Ag<sub>3</sub>P<sub>11</sub> (Cm, No. 8) by HSE06+SOC → undoped Seebeck coefficient with scattering by density of states (900 K) 711 μV/K
Ca<sub>2</sub>AgScTe<sub>4</sub> (P2/m, No. 10) by HSE06+SOC → undoped Seebeck coefficient with scattering by density of states (600 K) 169 μV/K, undoped Seebeck coefficient with scattering by density of states (900 K) 28 μV/K
Ag3PO4 (C2/c) by HSE06+SOC → undoped Seebeck coefficient with scattering by density of states (900 K) -985 μV/K
ZrRh<sub>3</sub>B (Pm-3m, No. 221) by HSE06+SOC → undoped Seebeck coefficient with scattering by density of states (300 K) -2 μV/K, undoped Seebeck coefficient with scattering by density of states (600 K) 1 μV/K, undoped Seebeck coefficient with scattering by density of states (900 K) -5 μV/K
Ag<sub>3</sub>Bi<sub>3</sub>SnSe<sub>8</sub> (R-3m, No. 166) by HSE06+SOC → undoped Seebeck coefficient with scattering by density of states (300 K) -192 μV/K, undoped Seebeck coefficient with scattering by density of states (600 K) -131 μV/K, undoped Seebeck coefficient with scattering by density of states (900 K) -71 μV/K
HgCd<sub>2</sub>Se<sub>2</sub>S (Cmc2<sub>1</sub>, No. 36) by HSE06+SOC → undoped Seebeck coefficient with scattering by density of states (600 K) -927 μV/K, undoped Seebeck coefficient with scattering by density of states (900 K) -612 μV/K
ScHCl (R-3m, No. 166) by HSE06+SOC → undoped Seebeck coefficient with scattering by density of states (300 K) 95 μV/K, undoped Seebeck coefficient with scattering by density of states (600 K) 94 μV/K, undoped Seebeck coefficient with scattering by density of states (900 K) 83 μV/K
ordered Cd<sub>0.5</sub>Zn<sub>0.5</sub>Te<sub>0.25</sub>Se<sub>0.75</sub> (C2, No. 5) by HSE06+SOC → undoped Seebeck coefficient with scattering by density of states (900 K) -912 μV/K
bismuth telluride (P-3m1, No. 164) by r2SCAN+SOC (remark: The undoped crystal's own electrons and holes change the coefficient by 10 μV/K or more up to 10¹⁹ per cm³ at 300 K, up to 10²⁰ at 600 K and up to 10²⁰ at 900 K, and the second set's often at heavier doping and lower temperature too. Those values, of which some even have their sign reversed, hang on the gap, and on giving electrons and holes the same relaxation time. r2SCAN usually makes a gap too narrow. HSE06 gives these bands a gap of 0.11 eV) → undoped Seebeck coefficient with scattering by density of states (300 K) -196 μV/K, undoped Seebeck coefficient with scattering by density of states (600 K) -136 μV/K, undoped Seebeck coefficient with scattering by density of states (900 K) -110 μV/K
ordered BeSn<sub>0.5</sub>Ge<sub>0.5</sub>As<sub>2</sub> (I-4, No. 82) by HSE06+SOC → undoped Seebeck coefficient with scattering by density of states (600 K) 417 μV/K, undoped Seebeck coefficient with scattering by density of states (900 K) 263 μV/K
monoclinic NiP2 (C2/c) by r2SCAN+SOC (remark: The undoped crystal's own electrons and holes change the coefficient by 10 μV/K or more up to 10¹⁹ per cm³ at 600 K and up to 10²⁰ at 900 K, and the second set's often at heavier doping and lower temperature too. Those values, of which some even have their sign reversed, hang on the gap, and on giving electrons and holes the same relaxation time. r2SCAN usually makes a gap too narrow) → undoped Seebeck coefficient with scattering by density of states (300 K) -791 μV/K, undoped Seebeck coefficient with scattering by density of states (600 K) -398 μV/K, undoped Seebeck coefficient with scattering by density of states (900 K) -268 μV/K
Ga<sub>4</sub>GeSb<sub>2</sub>Se (I-42m, No. 121) by HSE06+SOC → undoped Seebeck coefficient with scattering by density of states (300 K) -865 μV/K, undoped Seebeck coefficient with scattering by density of states (600 K) -453 μV/K, undoped Seebeck coefficient with scattering by density of states (900 K) -322 μV/K